Sn4TeS7, 2D slab by HSE (remark: doubtful) => valence band maximum below the vacuum level 6.81 eV
RbGeVCl6 (P312), (11-20) surface, 6.5 Å film by GGA-PBEsol => valence band maximum below the vacuum level 5.21 eV
Ta2WMoO11 (R3m), sheet, 1 layer by HLE17 (remark: doubtful) => valence band maximum below the vacuum level 10.86 eV
GdF3 (Pnma), (010) surface, 3.5 Å film by GGA-PBEsol => valence band maximum below the vacuum level 8.80 eV